We ran rev-vdW-DF2//r²SCAN+rVV10 on the reaction Sr(PMe3)* + 2 F* → Sr vacancy + SrF2(PMe3)(g) at a top Sr atom (originally bonded to 7 F) on (111) SrF₂ surface (1.29 nm² supercell) (remark: not checked against measurements) and found that its etch product desorption energy is 5.99 eV.
We ran DFT (PBEsol) on the band of the W-O stretch of O bonded to Mo and W (mixed with the Mo-O stretch of O bonded to Mo and W; one mode per cell) at the reacting site after the step MoOCl4 → MoOCl3* + Cl* on W(110) with no preadsorbed species (1.1 nm² surface cell) (remark: the product may have lower forms) and found that its mean length of the bonds involved in the stretch is 1.896 Å.
We ran r2SCAN meta-GGA on Si in an interstitial position in boron nitride (BN) (F4̄3m, #216) (remark: the spin is unsure; a lower state may be missing; the guest may have taken a host atom's site) and found that its on-site magnetic moment of Si in the -1 charge state, integrated over the PAW sphere is 0.00 μ_B.
We ran PBEsol ΔSCF on r²SCAN+rVV10 geometries on a surface Ru atom (bonded to 9 Ru, and to N of the adsorbate; 0.1 Å above the adsorbate-free surface's top heavy atom; one of 3 alike) beside intact adsorbed Ta(NtBu)(NEt2)3 on bare (0001)-oriented ruthenium surface (adsorbate coverage of 0.63 per nm²) (remark: its lab check passed, but had no case like this) and found that its BE(Ru 3d5/2) relative to the Fermi edge with single-line experimental calibration is 279.83 eV and its Ru 3d5/2 binding energy shift relative to the substrate peak is -0.16 eV.